| crystal | space group | functional | result |
|---|---|---|---|
| BeBON | R3m | DFT-r2SCAN | density 3.26 g/cm³; energy above competing phases 150 meV/atom; cohesive energy 6.43 eV/atom |
| radium barium nickel oxide Ra2BaNiO4 | P4/nmm | r2SCAN+U | density 7.74 g/cm³; energy above competing phases 14 meV/atom |
| Cs3CuO3 | P-1 | r2SCAN+U | density 5.32 g/cm³ |
| Ga5P3Se3 | Pmc21 | r2SCAN+rVV10 | density 4.63 g/cm³; energy above competing phases 13 meV/atom; cohesive energy 3.67 eV/atom |